Calculated properties

Al₂Ga₃InN₆ in #8 (uniaxial [010] strain of -1%) was studied in PET-OMAD-S+D3(BJ) (machine-learned potential), where its energy relative to the unstrained cell equals 0.904 meV/atom and its uniaxial stress, positive in tension equals -2.545 GPa.
Within PET-OMat-S (machine-learned potential), GaPtMn in #194 (uniaxial [11̄00] strain of -0.5%) is found to have an energy relative to the unstrained cell of 0.168 meV/atom and a uniaxial stress, positive in tension of -0.692 GPa.
Within DFT-PBEsol, a 2D sheet of NbBiSn₂O₆ (in-plane εxx = εyy = +3.2%) is found to have an energy relative to the unstrained cell of 19.25 meV/atom and a mean in-plane stress, positive in tension of 3.552 N/m.
theta-Al2O3 in C2/m (-4.5% biaxial strain in the (001) plane, other dimensions held) was studied in rigid-ion Morse (force field), where its energy relative to the unstrained cell equals 52.57 meV/atom and its mean in-plane stress, positive in tension equals -21.72 GPa.
ordered AlP₀.₅As₀.₅ in #156 (+2% biaxial strain in (0001), no Poisson relaxation) was studied in DFT (r2SCAN), where its energy relative to the unstrained cell equals 10.79 meV/atom and its mean in-plane stress, positive in tension equals 3.811 GPa.
Within MACE-MPA-0 (machine-learned potential), Sn₂Zn₃Ni₃ in #25 (uniaxial [001] strain of +1%) is found to have an energy relative to the unstrained cell of 0.220 meV/atom and a uniaxial stress, positive in tension of 0.451 GPa.
WO₃ in #113 (-1% isotropic strain within the (001) plane) was studied in PET-OMat-S (machine-learned potential) (remark: doubtful), where its energy relative to the unstrained cell equals 4.487 meV/atom and its mean in-plane stress, positive in tension equals -4.740 GPa.
Within r2SCAN+rVV10, TiZrS₂Se₂ in #156 (-4.5% isotropic strain within the (0001) plane) is found to have an energy relative to the unstrained cell of 46.27 meV/atom and a mean in-plane stress, positive in tension of -7.376 GPa.
Within MACE-MPA-0+D3(BJ) (machine-learned potential), Al₂GaInO₆ in #146 (-0.8% isotropic strain within the (0001) plane) is found to have an energy relative to the unstrained cell of 1.846 meV/atom and a mean in-plane stress, positive in tension of -3.822 GPa.
A 2D sheet of ordered In₀.₅Ga₀.₅S (in-plane εxx = εyy = +1%) was studied in optB86b-vdW, where its energy relative to the unstrained cell equals 1.407 meV/atom and its mean in-plane stress, positive in tension equals 0.857 N/m.
MnAs in #62 (-0.5% isotropic strain within the (001) plane) was studied in PET-OMat-S (machine-learned potential), where its energy relative to the unstrained cell equals 0.504 meV/atom and its mean in-plane stress, positive in tension equals -1.167 GPa.
NbZrN₂ in #123 (uniaxial [100] strain of +1.5%) was studied in PET-MAD-S 1.6 (machine-learned potential), where its energy relative to the unstrained cell equals 1.813 meV/atom and its uniaxial stress, positive in tension equals 3.265 GPa.
Within rigid-ion Morse (force field), ZnMg₂O₃ in #139 (uniaxial [100] strain of -1.6%) is found to have an energy relative to the unstrained cell of 2.045 meV/atom and a uniaxial stress, positive in tension of -4.440 GPa.
ordered GaP₀.₂₅As₀.₇₅ in #38 (+3.6% strain along [100], no Poisson relaxation) was studied in DFT-PBE, where its energy relative to the unstrained cell equals 10.69 meV/atom and its uniaxial stress, positive in tension equals 4.109 GPa.
Within PET-OMat-S (machine-learned potential), NbHf₂IrO₈ in #35 (uniaxial [100] strain of +1.2%) is found to have an energy relative to the unstrained cell of 2.030 meV/atom and a uniaxial stress, positive in tension of 4.410 GPa.
Within MACE-MPA-0 (machine-learned potential), Al₂CuCo in #160 (+1% isotropic strain within the (101̄0) plane) is found to have an energy relative to the unstrained cell of 1.467 meV/atom and a mean in-plane stress, positive in tension of 1.725 GPa.
Cu2ZnSnSe4 in I-42m (+1% biaxial strain in the (100) plane) was studied in DFT-PBE, where its energy relative to the unstrained cell equals 0.932 meV/atom and its mean in-plane stress, positive in tension equals 0.630 GPa.
4H-SiC in P63mc (+1% uniaxial strain along [0001], other dimensions held) was studied in PET-OMat-S (machine-learned potential), where its energy relative to the unstrained cell equals 1.703 meV/atom and its uniaxial stress, positive in tension equals 5.177 GPa.
MoWS₂Se₂ in #8 (uniaxial [010] strain of +1.6%) was studied in PBE+D3(BJ), where its energy relative to the unstrained cell equals 2.772 meV/atom and its uniaxial stress, positive in tension equals 3.028 GPa.
Cu₆TaTi in #25 (applied [100]–[001] shear of +2.4%) was studied in PET-MAD-S 1.6 (machine-learned potential), where its energy relative to the unstrained cell equals 0.900 meV/atom and its shear stress equals 0.934 GPa.
In3Ga3As5Sb in Cm (+1.5% uniaxial strain along [010]) was studied in GFN1-xTB (tight binding), where its energy relative to the unstrained cell equals 0.839 meV/atom and its uniaxial stress, positive in tension equals 0.664 GPa.
Within GFN1-xTB (tight binding), GeSi₁₄C in #156 (+1.6% strain along [112̄0], no Poisson relaxation) (remark: doubtful: the cells may differ in a second way, such as a distortion that only some of them made, so their differences needn't come from the stated change) is found to have an energy relative to the unstrained cell of 1.663 meV/atom and a uniaxial stress, positive in tension of 2.065 GPa.
Within MACE-MPA-0 (machine-learned potential), CdZnO2 in Cm (-4.5% biaxial strain in the (001) plane, other dimensions held) is found to have an energy relative to the unstrained cell of 45.27 meV/atom and a mean in-plane stress, positive in tension of -12.14 GPa.
Within DFT-PBEsol, a 2D sheet of Sb₂S₃ (in-plane εxx = εyy = -1%) is found to have an energy relative to the unstrained cell of 1.737 meV/atom and a mean in-plane stress, positive in tension of -1.070 N/m.
ordered CdSe₀.₅Te₀.₅ in #160 (-1.2% isotropic strain within the (0001) plane) was studied in SevenNet-0 (machine-learned potential), where its energy relative to the unstrained cell equals 1.403 meV/atom and its mean in-plane stress, positive in tension equals -0.580 GPa.
LaYAl2O6 in P4/mmm (+0.8% uniaxial strain along [001]) was studied in SevenNet-l3i5 (machine-learned potential), where its energy relative to the unstrained cell equals 0.501 meV/atom and its uniaxial stress, positive in tension equals 1.876 GPa.
low quartz (SiO₂) (+1.2% isotropic strain within the (0001) plane) was studied in PET-MAD-S 1.6 (machine-learned potential), where its energy relative to the unstrained cell equals 1.010 meV/atom and its mean in-plane stress, positive in tension equals 1.059 GPa.
ordered Mg₀.₂₅Zn₀.₇₅O in #121 (+1.5% isotropic strain within the (100) plane) was studied in PET-OMat-S (machine-learned potential), where its energy relative to the unstrained cell equals 1.903 meV/atom and its mean in-plane stress, positive in tension equals 1.619 GPa.
wurtzite LiCl (applied [0001]–[112̄0] shear of +4.5%) was studied in PET-MAD-S 1.6 (machine-learned potential), where its energy relative to the unstrained cell equals 1.048 meV/atom and its shear stress equals 0.353 GPa.
Within MEAM (force field), V₂Ti in #227 (+1.5% strain along [111], no Poisson relaxation) is found to have an energy relative to the unstrained cell of 2.481 meV/atom and a uniaxial stress, positive in tension of 3.497 GPa.
HfZrTi2Si4 in Pm (-1.5% uniaxial strain along [001]) was studied in PET-OMAD-S (machine-learned potential), where its energy relative to the unstrained cell equals 1.708 meV/atom and its uniaxial stress, positive in tension equals -2.409 GPa.
AlRu₂Mn in #139 (-1% isotropic strain within the (001) plane) was studied in PET-OMat-S (machine-learned potential), where its energy relative to the unstrained cell equals 2.576 meV/atom and its mean in-plane stress, positive in tension equals -3.174 GPa.